First-principles data

crystal; space group; theory; D(E) averaged from about 0.2 eV below to about 0.2 eV above E_F [states/eV per atom]; mean Fermi velocity ⟨v_F⟩ [10⁵ m/s]; free-carrier plasma energy averaged over all directions [eV]; direction-averaged ρλ [10⁻¹⁶ Ω m²]
tantalum vanadium nitride TaV2N; C2/m, no. 12; r2SCAN; 0.506; 3.431; 4.058; 12.91